r2SCAN+rVV10 predicts that ordered Hf0.75Ti0.25Se2 in R-3m has a bandgap pressure coefficient αP of -96.2 meV/GPa, a calculated derivative of the band gap with respect to ln V of 2.64 eV, a calculated dE_g^dir/d ln V of 2.64 eV and a bulk modulus of elasticity of 27.4 GPa.

r2SCAN+rVV10 shifted to the HSE06 gap gives C12H12O3SeW in P-1 a refractive index at 589 nm in a direction 39° from the b axis of 1.93, a refractive index at 589 nm in a direction 51° from the a axis of 2.11 and a principal refractive index at 589 nm (axis inclined 36° to c) of 2.12.

r2SCAN gives Ga1 Nb2 Zr1 in Cmcm an absorptive part of the interband relative permittivity at 0.5 eV of 90, an absorptive part of the interband relative permittivity at 0.75 eV of 64, an absorptive part of the interband relative permittivity at 1 eV of 43, an absorptive part of the interband relative permittivity at 1.25 eV of 30, an absorptive part of the interband relative permittivity at 1.5 eV of 29 and an absorptive part of the interband relative permittivity at 2 eV of 22.

r2SCAN+rVV10 gives Ag1 Ca2 Sb2 in C2/m an absorptive part of the interband relative permittivity at 3 eV of 12 and an absorptive part of the interband relative permittivity at 5 eV of 6.6.

r2SCAN+rVV10 predicts that Be1 Te4 Zn3 in P-43m has a Be–Te nearest-neighbor distance of 2.48 Å and a Zn–Te nearest-neighbor distance of 2.63 Å.

r2SCAN predicts that B1 Cu1 La2 Pt6 in R-3m has a free-carrier plasma frequency of 3.26 eV, a r.m.s. Fermi speed of 4.83 ×10⁵ m/s, a ρ·λ of 23.1 ×10⁻¹⁶ Ω m², a minimum plasma frequency of 2.48 eV, a max. plasma freq. of 3.59 eV and a ρλ product along the best axis of 19.3 ×10⁻¹⁶ Ω m².

r2SCAN predicts that Al2 La3 Mg1 O9 in P-3m1 has an absorptive part of the interband relative permittivity at 0.5 eV of 5.7, an absorptive part of the interband relative permittivity at 0.75 eV of 2.7, an absorptive part of the interband relative permittivity at 1 eV of 1.7, an absorptive part of the interband relative permittivity at 1.25 eV of 1.1, an absorptive part of the interband relative permittivity at 1.5 eV of 0.86 and an absorptive part of the interband relative permittivity at 2 eV of 0.13.

r2SCAN predicts that Ho6 Zn23 in Fm-3m has a free-carrier plasma frequency of 3.35 eV, a r.m.s. Fermi speed of 4.88 ×10⁵ m/s and a ρ·λ of 22.9 ×10⁻¹⁶ Ω m².

r2SCAN+rVV10 gives Ba5GaBr5 in C2/m an absorptive part of the interband relative permittivity at 0.5 eV of 11, an absorptive part of the interband relative permittivity at 0.75 eV of 8.4, an absorptive part of the interband relative permittivity at 1 eV of 6.8, an absorptive part of the interband relative permittivity at 1.25 eV of 5.9, an absorptive part of the interband relative permittivity at 1.5 eV of 4.8 and an absorptive part of the interband relative permittivity at 2 eV of 3.5.

r2SCAN+U predicts that Ca2 Mn1 O6 Sb1 in P21/m has an oxygen 2p occupation number per atom of 5.2 and a barycentre of the filled part of the O 2p band referenced to the valence band edge Ev of -2.83 eV.

r2SCAN+U predicts that Ca2 Mo1 O6 Y1 in C2/m has a Mo-site Vzz of 8.48 ×10²¹ V/m², an EFG asymmetry parameter η at the Mo site of 0.15, an absolute value of the nuclear quadrupole coupling constant of molybdenum of 4.51 MHz and a maximum molybdenum nuclear quadrupole resonance (NQR) frequency of 1.35 MHz.

r2SCAN+rVV10 predicts that Ca5 Sb2 in C2/c has a saturation magnetization of 0.098 T and a spin polarization at EF of 84 %.

r2SCAN+rVV10 gives Mo6 Pd1 Te6 in C2 a density of states at the Fermi level of 0.49 per eV per atom.

r2SCAN+rVV10 gives ordered Cs1.5Na0.5AuP in Pm a formation energy from the elements of -0.52 eV/atom.

r2SCAN gives Al1 Ca1 O5 Ta1 in P21/c a hole effective mass at 2° from [10−1] of 2.2 m_0, a hole effective mass at 6° from [101] of 2.6 m_0 and a b-axis hole mass mh,b of 7.3 m_0.

r2SCAN+rVV10 predicts that B2 Ca1 F8 in C2/m has a B–F nearest-neighbor distance of 1.40 Å and a Ca–F nearest-neighbor distance of 2.32 Å.

r2SCAN+rVV10 predicts that Au1 Br1 O3 Se1 in P-1 has a formation energy from the elements of -0.49 eV/atom.

r2SCAN shifted to the HSE06 gap gives F8 H2 Pb1 Pu1 in C2/m a principal refractive index at 589 nm (axis inclined 60° to c) of 1.56, a b-axis refractive index at 589 nm of 1.60 and a refractive index at 589 nm in a direction 29° from the a axis of 1.63.

r2SCAN+rVV10 predicts that Sc1 Te4 Y3 in Cmmm has a shear modulus of 28.2 GPa, a Young modulus of 74.4 GPa, a Poisson's ratio of 0.32, a ρ of 6.09 g/cc, a bulk modulus of elasticity of 68.5 GPa and an elastic anisotropy index Aᵁ of 5.6.

r2SCAN gives Ba3 In2 Zn4 in C2/m a real part of the dielectric function at 633 nm of -6.4 and an ε2 at 633 nm of 13.

r2SCAN+U shifted to the HSE06 gap gives Mn4Si5O15 in P-1 an index of refraction at 589 nm almost perpendicular to the ab-plane of 1.80, a refractive index at 589 nm in a direction 26° from the b axis of 1.81 and a refractive index at 589 nm in a direction 30° from the a axis of 1.84.

r2SCAN predicts that Ag1 K1 O7 S2 in P-1 has a formation energy from the elements of -1.45 eV/atom.

r2SCAN gives Ba3 Mg1 O9 Pa2 in P-3m1 a calculated Eg^dir of 3.62 eV and a calculated E_gap with SO coupling of 3.19 eV.

r2SCAN predicts that Au1 C1 La2 Mn1 in P4/mmm has a ⟨q_Bader⟩(La) of 1.52 e, a ⟨q_Bader⟩(Mn) of 0.39 e, a ⟨q_Bader⟩(Au) of -1.57 e and a ⟨q_Bader⟩(C) of -1.87 e.